First-principles data

| compound | case | functional | remark | result |
|---|---|---|---|---|
| Sc at the Cu(111)/β-Si$_3$N$_4$(0001) coincidence interface | one solute per 0.50 nm² of interface, lattice-matched at 9:1 surface cells with a 0° twist, mismatch strain of -0.3% and -0.3% taken up by Si$_3$N$_4$ | DFT (r2SCAN) | this method missed its lab check; an idealized interface, with no sites tried inside the Si3N4; the conductor would break within itself first; the fracture surfaces are metastable | Rice-Wang change in work of separation per solute atom, solute on the Cu fracture surface (negative if embrittling) 0.83 eV; change in work of separation per unit area (solute on the Cu fracture surface) 0.27 J/m^2 |
| Sc solute atom at the Σ9 (221) symmetric tilt grain boundary about the [1$\bar{1}$0] axis in body-centred cubic Mo | one solute per 0.89 nm² of boundary area | RPBE | only its sign in r2SCAN was checked against measurements | change in Griffith work of interfacial separation per solute atom (Rice-Wang, negative if embrittling), solute at the energetically preferred site on either fracture surface -0.27 eV |
| S substituting for Mo at the coincidence interface of tetragonal MoSi$_2$(110) with N-terminated WC-type TaN(0001) | one solute per 0.71 nm² of interface, lattice-matched at 4:9 surface cells with a 0.1° twist, mismatch strain of 2.8% and 2.5% taken up by TaN | DFT (r2SCAN) | this method missed its lab check; an idealized interface, with no sites tried inside the TaN; the fracture surfaces are metastable; the host has moments that may be an artifact | Rice-Wang change in cleavage work per impurity atom (negative when embrittling), impurity left on the MoSi$_2$ side of the cleaved interface -3.14 eV; shift in the work of separation per unit interface area due to segregation, for cleavage leaving the solute on MoSi$_2$ -0.71 J/m^2 |
| Ag at the symmetric [1$\bar{2}$10] tilt grain boundary with (20$\bar{2}$1) boundary plane in hcp Ru | one solute per 0.72 nm² of boundary area | DFT (r2SCAN) | only its sign was checked against measurements; the host has moments that may be an artifact | change in Griffith work of interfacial separation per solute atom (Rice-Wang, negative if embrittling), solute at the energetically preferred site on either fracture surface -1.20 eV; change in ideal work of separation per area, solute in its most stable free-surface site on either side -0.27 J/m^2 |